{"compound": "reaction Al(dmap)(CH3)2* → Al(CH3)2* + dmap* on Al/Ni-terminated NiAl(110) precovered with 2.4 dmap per nm²", "system": "1.64 nm² cell, dmap: 1-dimethylamino-2-propoxide", "method": "rev-vdW-DF2", "remark": "the layer has a lower arrangement that the search missed; the layer rearranges into a higher form than its reference, and a lower one may exist", "breaking Al-O bond distance at the TS [Å]": 2.83, "imaginary frequency of the transition state (magnitude, rigid slab) [cm⁻¹]": 88, "q_ads(TS), net Bader charge [e]": -0.33, "zero-point energy correction to the forward activation energy [eV]": -0.03}